First-principles data

* silicon carbide (#186), primary knock-on carbon atom, 4H polytype, PKA on one of the inequivalent sites with 4 Si nearest neighbors, 192-atom supercell at 0 K, recoil along [-1 0.52 0.48 0.73], 45° from the direction to a bonded neighbor, impact parameter 0.9 Å with the Si atom 4.3 Å ahead: r2SCAN molecular dynamics maximum kinetic energy of any atom other than the PKA at a recoil energy of 11.9 eV 1.5 eV, maximum kinetic energy of any atom other than the PKA at a recoil energy of 14.3 eV 1.7 eV, maximum kinetic energy of any atom other than the PKA at a recoil energy of 17.2 eV 2.2 eV, maximum kinetic energy of any atom other than the PKA at a recoil energy of 20.6 eV 2.6 eV, maximum kinetic energy of any atom other than the PKA at a recoil energy of 24.8 eV 2.4 eV, maximum kinetic energy of any atom other than the PKA at a recoil energy of 27.1 eV 2.6 eV
* first transition state in the aqueous oxidation of the Ge-Ge bond of GeH(GeH3)(OH)-GeH3 (a cluster model of germanium) by peracetic acid with HF, 3 further explicit waters, etchant at 1 mol/L, its parts already together, multistep oxidation; at this point: Ge-O forms and H transfer: B3LYP-D4/C-PCM (remark: the vibrations don't confirm a saddle) Ge–Ge(leaving group) distance 2.440 angstrom, absolute value of the imaginary frequency 22 cm-1, bond-forming Ge–O distance 3.245 angstrom, entering group–reaction centre–leaving group angle 69 degrees
* activated complex through which HfH$_{2}$(CH$_{3}$O)$_{2}$ and SiH$_{4}$ exchange ligands in the gas phase to form HfH$_{3}$(CH$_{3}$O) and SiH$_{3}$OCH$_{3}$, on the singlet potential energy surface: ωB97X-D3(BJ) Hf···O separation in the bond undergoing cleavage 2.10 angstrom, MBO(Hf–O) for the breaking bond 0.53, Si···H separation in the bond undergoing cleavage 1.64 angstrom, MBO(Si–H) for the breaking bond 0.58, r(Hf–H) for the bond being formed 2.01 angstrom, Mayer bond order of the forming Hf-H bond 0.36
* reaction Ir(acac)(CO)$_{2}$* → Ir(CO)$_{2}$* + acac* on Ir(211) precovered with 7.7 CO per nm², 1.82 nm² cell, acac: acetylacetonate: r2SCAN+rVV10//rev-vdW-DF2 (remark: the same calculation in rev-vdW-DF2 missed its lab check on clean surfaces' barriers) transition-state energy referenced to the vapour-phase reactant -2.49 eV, ΔE$_{a}$,app (covered − clean), with gas-phase reference states 2.50 eV